Computed values

crystal, symmetry, theory, density of states within about 0.2 eV of the Fermi energy [states/eV per atom]
Ba1 Ca1 Nb2 O6, "Amm2, No. 38", AM05, 0.256